Simulation summary

* gaseous Mo(NMe2)2, name: bis(dimethylamido)molybdenum: PBE0-D3(BJ)//ωB97X-D3(BJ) electronic energy of the triplet state with respect to the quintet state 0.61 eV
* gaseous FeBr2(CO)2, name: dibromodicarbonyliron: ωB97M-V//ωB97X-D3(BJ) electronic energy of the triplet state with respect to the quintet state 0.47 eV
* gaseous FeCp⁻, quintet, anion of: (cyclopentadienyl)iron: ωB97M-V//ωB97X-D3(BJ) (remark: the triplet is spin-contaminated, so the true gap may differ much) electronic energy of the triplet state with respect to the quintet state 0.44 eV
* gaseous WH3⁺, quintet, rearranged, cation of: tungsten trihydride: PBE0-D3(BJ)//ωB97X-D3(BJ) (remark: a ground state's spin is unsure) electronic energy of the triplet state with respect to the quintet state 0.25 eV
* gaseous CoCl2(C2H4)⁺, quintet, cation of: dichloro(ethylene)cobalt: PBE0-D3(BJ)//ωB97X-D3(BJ) (remark: the triplet is spin-contaminated, so the true gap may differ much; a ground state's spin is unsure) electronic energy of the triplet state with respect to the quintet state 0.04 eV
* gaseous RuF3⁻, quintet, anion of: ruthenium trifluoride: PBE0-D3(BJ)//ωB97X-D3(BJ) electronic energy of the triplet state with respect to the quintet state 0.25 eV
* gaseous NbF, name: niobium monofluoride: B2GP-PLYP-D3(BJ)//ωB97X-D3(BJ) (remark: the triplet is spin-contaminated, so the true gap may differ much) electronic energy of the triplet state with respect to the quintet state 0.51 eV
* gaseous Mo(OH)2, name: dihydroxomolybdenum: r²SCAN-D4//ωB97X-D3(BJ) electronic energy of the triplet state with respect to the quintet state 0.71 eV
* gaseous FeO(OH)⁺, quintet, cation of: hydroxooxoiron: ωB97M-V//ωB97X-D3(BJ) (remark: the triplet is spin-contaminated, so the true gap may differ much) electronic energy of the triplet state with respect to the quintet state 0.37 eV
* gaseous Mo(O)H⁻, quintet, anion of: hydridooxomolybdenum: r²SCAN-D4//ωB97X-D3(BJ) (remark: a ground state's spin is unsure) electronic energy of the triplet state with respect to the quintet state 0.25 eV
* gaseous FeBr(CO)3⁺, quintet, cation of: bromotricarbonyliron: B2GP-PLYP-D3(BJ)//ωB97X-D3(BJ) electronic energy of the triplet state with respect to the quintet state 0.42 eV
* gaseous NbMe2⁻, quintet, anion of: dimethylniobium: PBE0-D3(BJ)//ωB97X-D3(BJ) (remark: a ground state's spin is unsure) electronic energy of the triplet state with respect to the quintet state 0.28 eV
* gaseous FeCp(CO)⁺, quintet, cation of: carbonyl(cyclopentadienyl)iron: B2GP-PLYP-D3(BJ)//ωB97X-D3(BJ) (remark: a ground state's spin is unsure) electronic energy of the triplet state with respect to the quintet state 0.09 eV
* gaseous Co(O)H, name: hydridooxocobalt: ωB97M-V//ωB97X-D3(BJ) (remark: the triplet is spin-contaminated, so the true gap may differ much) electronic energy of the triplet state with respect to the quintet state 0.42 eV
* gaseous Nb(SH), name: (sulfanyl)niobium: B2GP-PLYP-D3(BJ)//ωB97X-D3(BJ) (remark: the triplet is spin-contaminated, so the true gap may differ much) electronic energy of the triplet state with respect to the quintet state 0.53 eV
* gaseous CoCl2⁺, quintet, cation of: cobalt dichloride: ωB97M-V//ωB97X-D3(BJ) (remark: the triplet is spin-contaminated, so the true gap may differ much) electronic energy of the triplet state with respect to the quintet state 0.52 eV